r2SCAN+rVV10 gives LiMg2O2 (space group R-3m) a lowest plasma energy Ep over electric-field directions of 0.33 eV, a solar absorptance of a flat surface of 59 %, a plasmonic quality factor −ε1/ε2 at 633 nm of 0.26, a spectral reflectance at 633 nm of 47 %, a daylight transmittance at a film thickness of 10 nm of 73 % and a reflectance contrast between polarisations at 633 nm of 35 points.